According to r²SCAN, tetragonal TlBaLiSb2 in I-4m2 (lattice parameters set to LiBaInSb2 values) has an average nearest-neighbor distance of 3.095 Å and a mean distance between the thallium site and the 8 closest atoms of 3.075 Å.

At the PBEsol level, NaInS2 in R-3m (on the lattice of NaInSe2) shows an average nearest-neighbor distance of 2.798 Å and a mean distance between the sulfur site and the 6 closest atoms of 2.890 Å.

At the PBEsol level, orthorhombic Y2AsSe in Pmmn (lattice parameters set to La2AsSe values) shows an average nearest-neighbor distance of 2.954 Å and a mean distance between the yttrium site and the 6 closest atoms of 3.037 Å.

According to HSE06, rhombohedral BaSe in R3m (lattice parameters set to BaTe values) has an average nearest-neighbor distance of 3.509 Å and a mean distance between the selenium site and the 6 closest atoms of 3.528 Å.